DFT results

crystal; space group; case; functional; M_tot(with vacancy) − M_tot(pristine) [Bohr magnetons]
IrTiZn2; Pmmn; point defect v_Zn^{0}; r²SCAN; 0.00
ZnGaAsS; R3m; neutral Zn vacancy; r²SCAN; 0.00
6H-MnO3Sr; P6_3/mmc; point defect v_O^{0}; r2SCAN+U; 0.00
PbSb2O6-type SrSb2O6; P-31m; neutral O vacancy; HSE06; 0.00
InS3Sc; Cmc2_1; point defect v_S^{0}; r2SCAN+rVV10; 0.00
AgAuS3Te; P2_1/m; point defect v_S^{0}; r²SCAN; 0.00
Au3Ga5Na2; Cmc2_1; point defect v_Na^{0}; r²SCAN; 0.00
O6TaTlW; Ima2; point defect v_W^{0}; r2SCAN+rVV10; 0.00
BaGa2Se4; Cccm; point defect v_Ga^{0}; r²SCAN; 1
HfZrO4; P21; neutral O vacancy; r²SCAN; 0.00
Na2Pt3Ga; R-3m; neutral Pt vacancy; r²SCAN; 0.00
N2SiTi4; P6_3/mmc; point defect v_N^{0}; r²SCAN; 0.00
HfMoN; P4/nmm; neutral N vacancy; r²SCAN; 0.00
In6Se7; P21/m; neutral In vacancy; r²SCAN; 0.00
defect chalcopyrite CdAl2Se4; I-4; neutral Cd vacancy; r2SCAN+rVV10; 2
Ca2GaNSn; P2_1/m; point defect v_N^{0}; r2SCAN+rVV10; 0.00